Computed values

compound & space group & experiment & theory & result \\
\hline
Ge$_{3}$Te$_{2}$S & No. 164 & - & r2SCAN+rVV10 & density ρ 5.89 g/cm^3; E$_{compound}$ − E$_{competing}$ phases 101 meV atom⁻¹; energy of cohesion 3.42 eV atom⁻¹ \\
PrMg2Ni & Cmcm & - & r2SCAN meta-GGA & heat of formation -0.19 eV atom⁻¹ \\
β-sodium disulphide(10$\bar{1}$0) surface & - & - & r2SCAN+rVV10 & surface energy σ 0.43 J/m^2 \\
bcc elemental iron & - & saturation moment per atom 2.22 μB (bulk) & r2SCAN meta-GGA & magnetization M 2.65 μB per atom \\